Simulation summary

We ran DFT-r2SCAN on the (001) surface of Ni2SrB2 (I4/mmm, No. 139) (no spin) and found that its workfunction is 2.4 eV.
We ran r2SCAN+rVV10 on the (12-32) surface of Po (Pm-3m) and found that its workfunction is 4.5 eV.
We ran DFT-r2SCAN on the (100) surface of Mo2N3 (C2/m, No. 12) and found that its workfunction is 4.4 eV.
When the (100) surface of Rh4AcKAs4 (Cmmm, No. 65) is calculated with r2SCAN+rVV10, the workfunction is 2.3 eV.
When the (331) surface of antifluorite dirhodium phosphide is calculated with r2SCAN+rVV10, the workfunction is 4.8 eV.
When the (010) surface of BaScSnSe (Cmcm) is calculated with DFT-r2SCAN, the workfunction is 1.3 eV.
We ran DFT-r2SCAN on the (101) surface of RhThGe (Pnma, No. 62) and found that its workfunction is 2.7 eV.
We ran DFT-r2SCAN on the (331) surface of actinium (Fm-3m, No. 225) and found that its workfunction is 2.8 eV.
When the (0001) surface of Ca2Pd3Ge (R-3m) is calculated with DFT-r2SCAN, the workfunction is 2.7 eV.
When the (111) surface of L21 InAu2Sc is calculated with r2SCAN+rVV10, the workfunction is 4.5 eV.
When the (001) surface of InNi6Y2 (I41/amd, No. 141) (no spin) is calculated with DFT-r2SCAN, the workfunction is 4.1 eV.
When the (001) surface of Al4MgBa2Si (Pmmn, No. 59) is calculated with DFT-PBE, the workfunction is 1.9 eV.
When the (112) surface of YbPtZn (Pnma) is calculated with DFT-r2SCAN, the workfunction is 3.6 eV.
We ran DFT-PBE on the (111) surface of PtMgLi2 (Fm-3m, No. 225) and found that its workfunction is 3.1 eV.
When the (001) surface of ThCr2Si2-type Ni2KSe2 (no spin) is calculated with DFT-PBE, the workfunction is 1.5 eV.
We ran DFT-r2SCAN on the (001) surface of Rh2LaCaGe2 (Pmma, No. 51) and found that its workfunction is 2.3 eV.